First-principles data

At the ωB97M-V without VV10//ωB97X-D3(BJ) level, gaseous CoI2 (name: cobalt diiodide) shows a μ of 0.00 D.